Computed values

With r2SCAN ΔSCF on r2SCAN+rVV10 geometries, we obtain for a Zr atom (bonded to 3 N, H and 2 C, and to W of the surface) of intact adsorbed ZrCp(NMe2)3 on pristine W(110) (surface coverage 0.88 nm⁻²) (remark: not checked against measurements; partly dissociated, with a bond stretched by over 18%; less sure for a transition metal in a compound) a core-level Zr 3d5/2 binding-energy shift (relative to Zr bonded to 3 N and 5 C in gaseous ZrCp(NMe2)3, after adding the adsorbate-free surface's work function) of -0.50 eV, an initial-state part of the Zr 3d5/2 shift (relative to Zr bonded to 3 N and 5 C in gaseous ZrCp(NMe2)3, after adding the adsorbate-free surface's work function) of 2.00 eV and a final-state (screening) part of the Zr 3d5/2 shift (relative to Zr bonded to 3 N and 5 C in gaseous ZrCp(NMe2)3, after adding the adsorbate-free surface's work function) of -2.50 eV.
Calculations on the reaction Sn-O + H2O → Sn-OH + H-O of one molecule with one Sn-O bond in ZnSnO3 in non-crystalline form (at one 2.15 Å bond chosen for a low-energy saddle point, where the Sn under attack has 6 O neighbours and the leaving O has 2 Sn and 1 Zn, its other bonds lying at 102° and 103° to this one) with r2SCAN+rVV10 (remark: a learned potential made the glass; other bonds change too) yield a zero-point vibrational energy correction for the pre-reactive complex with respect to the separated molecule and glass of 0.08 eV.
With HSE06 on r2SCAN geometries, we obtain for an O atom (bonded to 1 In, 1 Ga and 2 Zn; 2.89 Å from the defect) at an O vacancy holding two H (charge +2; as one H on metal and a hydroxyl; the missing O was bonded to 2 Ga and 2 Zn; nearest metals Zn at 1.5 Å, Ga at 1.9 Å, Zn at 2.2 Å, Ga at 2.3 Å and Ga at 3.3 Å) in amorphous indium gallium zinc oxide with an atomic ratio of In:Ga:Zn = 1:3:2 (remark: such values missed their lab check; a learned potential made the glass) a C_Q (e²qQ/h) of ¹⁷O of -3.11 MHz.
Calculations on Mn on Ga's site next to interstitial Be in wurtzite GaN in P63mc (charge +1, Cs symmetry, local vibrational mode: the 5th highest of 7, in a phonon gap) with r2SCAN meta-GGA yield a mode KE fraction on one Ga (2.62 Å from defect Be) of 0.02 and a vibration angle of the defect's Be atom with respect to the c-axis of 9 °.
With r2SCAN meta-GGA, we obtain for near-interface V_N, SiO2 on the polar faces of Al0.25Ga0.75N (5.9 Å into the Al0.25Ga0.75N from interface 2, the N face, (000-1), of Al0.25Ga0.75N against SiO2, total charge +2, reaction: H in the N vacancy → the vacancy + H on a nearby anion) (remark: one path at one site in one model; not checked against measurements) a ΔE‡ (forward) of 2.36 eV.
With RPBE//rev-vdW-DF2, we obtain for the reaction IrO(MeCp)* → Ir(MeCp)* + O* on Ir(100) (remark: an adsorbate's ring lies on the surface, and has nearly left its metal) a barrier height from the adsorbed reactant to the transition state of 0.86 eV.
With r2SCAN+rVV10, we obtain for Ga-doped polar orthorhombic Hf0.75Zr0.25O2 (Pca2₁) with Ga on 12.5% of cation sites and charge-compensating vacancies on 3.12% of O sites (cell and ions relaxed to zero stress, single Hf21Zr7Ga4O62 SQS cell, single-domain state, 1 along the long axis, 3 along P measured from the fluorite phase) (remark: not checked against measurements) a piezoelectric coefficient e33 of -1.32 C m⁻², a piezoelectric coefficient e31 of -1.49 C m⁻², a piezoelectric coefficient e32 of -1.45 C m⁻², a piezoelectric coefficient e15 of -0.16 C m⁻² and a piezoelectric coefficient e24 of 0.61 C m⁻².
Calculations on Rh(100) with subsurface interstitial H (least tightly bound of 9 adsorbed H per cell (15.5 per nm²), incorporated at its most favorable site 2.15 to 4.3 Å into the slab, with the others kept on the surface) with r2SCAN+rVV10 on rescaled rev-vdW-DF2 geometries (remark: the same calculation in rev-vdW-DF2 missed its lab check on pure metals) yield a ΔE vs. H(ads) of 0.59 eV.
Calculations on the Va_Zn–In_Zn pair in ZnO (total spin moment of 1 μB in the 0 charge state and 0 μB in the -1 charge state) with HSE06 hybrid DFT (remark: such values missed their lab check) yield an emission linewidth at 0 K for electron capture by the 0 charge state of 0.45 eV.
Calculations on an O atom (bonded to 3 Ga and 1 Zn; to 2 Ga and 1 Zn without the defect; 2.33 Å from the defect) at an O vacancy holding two H (charge +2; as one H on metal and a hydroxyl; the missing O was bonded to 2 Ga and 1 Zn; nearest metals Ga at 1.7 Å, Ga at 1.9 Å, Zn at 2.3 Å, Zn at 2.7 Å and Ga at 3.4 Å) in amorphous ternary oxide containing gallium and zinc in a mole ratio of 1 to 1 with r2SCAN meta-GGA (remark: not checked against measurements; a learned potential made the glass; without the cell's charged background, about 0.2 eV higher per unit of positive charge; with the core hole its sign may differ) yield an initial-state O 1s core-level shift (CLS) from the mean O binding energy in the defect-free film of 0.75 eV and an O 1s BE shift (initial state only, same atom, defective minus pristine) of 0.85 eV.
With transition-state theory on RPBE//r2SCAN+rVV10, we obtain for the reaction GeH4(g) + NH2* → NH(GeH3)* + H2(g) (exchange with a surface group; the molecule's Ge atom gives one of its own H atoms to the leaving group, and takes the surface's) at a surface Al atom on otherwise clean AlN(10-10) (a neighbouring N bears H, 1.23 nm² cell) (remark: not checked against measurements; a lower path may exist; the reference surface relaxed to a lower form; the surface rearranged as it relaxed) a log10(rate/s⁻¹) per free site from the gas at 1 Torr, 1100 °C of -4.6, a log10(rate/s⁻¹) per free site from the gas at 1 Torr, 1350 °C of -3.0, a log10(rate/s⁻¹) per free site from the gas at 1 Torr, 1600 °C of -1.8 and a log10 of the rate coefficient in s⁻¹ for the barrier crossing out of an intermediate at 1100 °C of 3.9.
With r2SCAN + harmonic transition-state theory, we obtain for phosphorus interstitial migration in WSi2 in No. 139 (migration through the Si site with P kicking out its occupant, in the [001] direction of maximum diffusivity, PH3/H2 atmosphere at 1 bar per gas, extrapolated from infinite dilution without compound formation) (remark: not checked against measurements; reaching this path from the most stable site may cost more) a log₁₀[Φ/(atoms m⁻¹ s⁻¹)] at 100 °C of -81.3, a log₁₀[Φ/(atoms m⁻¹ s⁻¹)] at 400 °C of -34.5 and a log₁₀[Φ/(atoms m⁻¹ s⁻¹)] at 800 °C of -12.6.